Calculated properties

Crystal	Space group	System	Method	Remark	ΔE$_f$ [eV/atom]	observed
Fe$_2$S$_3$	No. 163	-	HSE06 hybrid DFT	-	-0.3	-
YCoOsGe2	I-4m2	-	GGA-PBEsol	-	-0.5	-
CoCu$_4$	No. 84	-	r2SCAN meta-GGA	doubtful: it includes the strain energy of another functional's geometry	0.1	-
MoN$_2$Zn	No. 186	-	PET-OMAD-S (machine-learned potential)	-	-0.5	-
Cu$_3$Mo	No. 59	-	DFT-LDA	doubtful: it includes the strain energy of another functional's geometry	0.3	-
Rb<sub>2</sub>LiAuH<sub>6</sub>	No. 139	-	DFT-LDA	doubtful: it includes the strain energy of another functional's geometry	-0.3	-
AsCdPbSb	No. 24	-	r2SCAN meta-GGA	-	0.0	-
CdHg$_2$Se$_5$Zn$_2$	No. 160	R3m site ordering, fraction of unlike pairs = 12%	GAM	doubtful: it includes the strain energy of another functional's geometry	-0.3	-
Au$_4$Cu$_3$Hg	No. 139	-	GGA-PBEsol	-	0.0	-
Ag$_2$HgSeSiTe$_3$	No. 1	-	r2SCAN meta-GGA	doubtful: it includes the strain energy of another functional's geometry	-0.1	-
CsHTe	No. 11	-	PBEsol+D4	-	-0.5	-
Ti3NiPd2Ge2Si	Amm2	-	r2SCAN meta-GGA	-	-0.8	-
C4H12CdI2N4O4	Fdd2	-	r2SCAN+D3(BJ)	doubtful: it includes the strain energy of another functional's geometry	-0.6	-
CdCu$_2$In$_2$Se$_5$	No. 8	-	r2SCAN+D3(BJ)-ATM	doubtful: it includes the strain energy of another functional's geometry	-0.6	-
FePd	R-3m	-	RPA@PBEsol	doubtful: it includes the strain energy of another functional's geometry	-0.1	-
N$_4$Ti$_3$Zr	No. 65	-	DFT-LDA	doubtful: it includes the strain energy of another functional's geometry	-2.1	-
BiNaO$_6$Sn$_2$	No. 12	-	r2SCAN meta-GGA	-	-1.5	-
F$_7$KMn$_2$	No. 65	-	r2SCAN+rVV10	doubtful: it includes the strain energy of another functional's geometry	-2.9	-
Ba$_2$PbS$_3$	No. 164	-	PET-OMAD-S (machine-learned potential)	-	-1.6	-
HfZr3Co4Ni4In4	P-43m	-	mBEEF	doubtful: it includes the strain energy of another functional's geometry	-0.5	-
VSi2	Pnma	-	LAK	doubtful: it includes the strain energy of another functional's geometry	-0.2	VSi2 (hexagonal, P6222): formation enthalpy = -125.6 kJ/mol
MgPb$_2$Sc$_2$	No. 127	-	optPBE-vdW	-	-0.3	-
Ga$_4$Pt$_2$Zn$_3$	No. 12	-	GGA-PBEsol	-	-0.3	-
F$_6$SnTl$_2$	No. 225	-	SevenNet-l3i5 (machine-learned potential)	-	-2.3	-